DFT results

At the PBEsol on r²SCAN+rVV10 geometries level, Zn_Al at the 180° (10-10) domain wall in wurtzite AlN (zigzag IDB* wall, defect charge q = -1, A_wall = 185 Å² per defect) (remark: not checked against measurements; uncorrected for its images' field, which can attract the wall) shows an E_b to the domain wall (positive if attractive) of 0.053 eV and an energy difference between the two domains (absolute value) of 0.000 eV.

At the r²SCAN+rVV10 level, Y in place of Hf paired with a vacancy of O at the 180° domain wall on (110) in polar orthorhombic (Pca21) Hf0.5Zr0.5O2 (with the tetragonal pattern reversed and the polar layers in register, cations ordered in planes that alternate along c, charge +1, defect at (0, 0, 0) and (0.25, -0.25, 0.25) of the non-polar parent's cell, 3-fold O site, one defect per 74 Å² of wall) (remark: not checked against measurements; uncorrected for its images' field, which can attract the wall) shows an E_b to the domain wall (positive if attractive) of 0.982 eV and an energy difference between the two domains (absolute value) of 0.000 eV.

According to LDA on r²SCAN+rVV10 geometries, In in place of Al at the 180° domain wall on (21-30) in wurtzite AlN (an IDB* with a kink every 2½ cells, whose step moves those kinks, charge 0, one defect per 123 Å² of wall) (remark: not checked against measurements) has an E_b to the domain wall (positive if attractive) of 0.019 eV and an energy difference between the two domains (absolute value) of 0.000 eV.